Computed values

formula & symmetry & system & functional & quadrupole coupling eQVzz/h of ¹¹B [MHz] & field-gradient asymmetry η & net spin on the atom (in its Voronoi cell) [electrons] & net s spin on the atom (in its PAW sphere) [electrons] & net p spin on the atom (in its PAW sphere) [electrons] \\
\hline
BN & F-43m & Zn on B's site, charge 0, spin 1/2, about C3v symmetry, nucleus: B with 4 N at 1.53 to 1.57 Å, 1.53 Å from the atom with the most spin, mean of 3 alike & hybrid DFT (HSE06) & 0.33 & 0.44 & -0.005 & -0.003 & -0.008 \\